DFT (PBEsol) gives a single Cu adatom on a coherently strained Ta bilayer on a substrate of W(110) (remark: the same calculation in r2SCAN+rVV10 missed its lab check on metal adatoms; the added element's arrangement is assumed) an adatom adsorption energy E_ads (gas-phase atom as zero, negative if bound) of -3.997 eV.
LDA on r²SCAN+rVV10 geometries predicts that a free-standing (112) slab of tetragonal (P42/nmc) Hf0.5Zr0.5O2 with 8 cation layers (Miller indices referred to a 3.6 × 3.6 × 5.2 Å cell, alternating Hf and Zr planes, 1 HF adsorbed per 37 Å² cell on each surface) (remark: not checked against measurements; it may have no barrier to the lower form; rough, as the bare film leaves this phase; only metastable) has an adsorption energy per HF relative to the bare film (negative if favorable) of -2.447 eV.
ωB97M-V/SMD//B3LYP-D4 with 12 explicit outer waters gives the aqueous-phase ligand substitution step [Co(H2O)6]²⁺ + CH4N2S ⇄ [Co(CH4N2S)(H2O)5]²⁺ + H2O (ligand, in any protonation state: thiourea) (remark: this method missed its lab check; the method's mean absolute error on like measurements is 1.8 log units; a structure keeps a stray imaginary mode) a binding constant expressed as log10 K at 25 °C of 0.0 and a standard Gibbs free energy change for the reaction at 25 °C of 0.2 kJ mol⁻¹.
rev-vdW-DF2//r²SCAN+rVV10 predicts that an inhibitor layer of (dimethylamino)dimethyl(octyl)silane (bound by SiMe2(nOct)(NMe2) → SiC12H28N* + ½ H2) on Cu (111), bare (slab cell with a surface area of 1.48 nm²) (remark: r2SCAN+rVV10 missed its lab check on layers' densities and losses) has a saturation coverage θ_sat (filled until no sites remain or further molecules gain over 0.6 eV less than the first) of 1.3 molecules per nm².
B2GP-PLYP-D3(BJ)//ωB97X-D3(BJ) predicts that gaseous Ru(OH)3⁻ (singlet, anion of: trihydroxoruthenium) (remark: a ground state's spin is unsure) has an electronic energy of the triplet state with respect to the singlet state of 0.18 eV and an electronic energy of the quintet relative to the singlet of 0.36 eV.
r²SCAN+rVV10 predicts that an inhibitor layer of pentanenitrile (bound by BuCN → C5H8N* + ½ H2) on Mo (110), bare (surface cell area 1.54 nm², 0.7 molecules nm⁻²) has a mean C-Mo bond length to the surface of 2.33 Å, a mean N-Mo bond length to the surface of 2.11 Å, an average Bader charge on each molecule's largest adsorbed fragment of -1.80 e and a change in the surface-normal dipole moment per cell compared with the uninhibited surface, positive if its positive end is on the vacuum side of 0.43 e Å.
r2SCAN meta-GGA gives a substitutional N impurity at the O site neighboring a substitutional N impurity at the O site in monoclinic hafnium(IV) oxide (P21/c) (charge +2, at a 3-fold site of O, C1 symmetry, atom: the other of the defect's two N, with 1 N and 2 Hf as neighbours) (remark: the ground state's spin is unsure) an on-site force constant along the stiffest axis (all other atoms fixed) of 55.5 eV/Å², a self-force constant along the middle principal axis with the rest of the lattice frozen of 13.4 eV/Å² and a minimum principal value of the onsite force-constant tensor Φii (all other atoms clamped) of 5.72 eV/Å².
RPBE gives an N-Ga2Al dangling bond near the polar Al0.25Ga0.75N/Si3N4 interfaces (0.8 Å into the Al0.25Ga0.75N from interface 2, the N face, (000-1), of Al0.25Ga0.75N against Si3N4, total charge 0, reaction: N• + H2 → N-H + H) (remark: one path at one site in one model; the released atom ends up bonded, not free; not checked against measurements) an energy of the final state relative to the initial state of -0.61 eV.
RPBE//r²SCAN+rVV10 predicts that the reaction GaH(g) + NH2* → NH(GaH2)* (insertion in a surface bond) at a surface Ga atom on otherwise H-covered GaN(0001) (H on three top atoms in four, a neighbouring Ga bears H, 1.05 nm² cell) (remark: not checked against measurements; the surface rearranged as it relaxed) has an E_ads before reaction (negative = bound) of -2.17 eV and an energy of reaction, from isolated reactants to product of -1.25 eV.
PBE0-D3(BJ) gives the gas-phase reaction Ba(dmamp)2 → Ba(dmamp) + dmamp (dmamp: 1-dimethylamino-2-methyl-2-propoxo) a Ba-O bond distance to the departing ligand in the reactant complex of 2.335 Å, a Ba-N bond distance to the departing ligand in the reactant complex of 2.867 Å, a total Mayer-Wiberg bond order to the leaving ligand of 0.37, a Bader charge of the leaving ligand in the reactant of -0.78 e and a vertical electronic dissociation energy (unrelaxed fragments) of 452 kJ mol⁻¹.
r2SCAN meta-GGA predicts that P substituting for Ru at the coincidence interface of RuAl(110) with Ta-terminated WC-type TaN(0001) (substituting on the most open Ru site, one solute atom per 1.51 nm², matched at 6:10 surface cells, rotated by 24.7°, TaN strained by 1.6% and -0.5%) (remark: not checked against measurements; an idealized interface, with no sites tried inside the TaN; a lower, rearranged form isn't counted) has an energy of the segregated solute minus that of the solute on a substitutional site in bulk RuAl of -0.89 eV.
ωB97M-V//ωB97X-D3(BJ) gives the gas-phase dissociation SnH3(NEt2)⁺ → SnH2(NEt2) + H⁺ (remark: not checked against measurements) a fragmentation energy at 0 K of 9.19 eV.